B interstitial at the Σ5 (310)[001] symmetric tilt GB in fcc Cu (1 B/(0.20 nm² GB), tension ⊥ GB, T = 0 K, fixed lateral cell, 40-site bicrystal, min. width 3.6 Å, GB–GB distance 12 Å, ε vs. clean bicrystal length, tension > 0) was studied in RPBE, where its normal stress σ at a strain of 0% equals -1.8 GPa, its normal stress σ at a strain of 3% equals 2.6 GPa, its normal stress σ at a strain of 6% equals 6.3 GPa, its normal stress σ at a strain of 9% equals 9.4 GPa, its normal stress σ at a strain of 12% equals 11.4 GPa and its normal stress σ at a strain of 15% equals 13.2 GPa.